Computed values

Ba3SrRhAu in Pmm2 / PBEsol (remark: doubtful: the cell and its end members may not have kept one structure) / E_mix (ref. Sr4RhAu and Ba4RhAu, both P4/mmm) 3.974 meV per atom
BaSr3RhAu in Pmm2, No. 25 / r²SCAN (remark: doubtful: the cell and its end members may not have kept one structure) / E_mix (ref. Sr4RhAu and Ba4RhAu, both P4/mmm) 2.329 meV per atom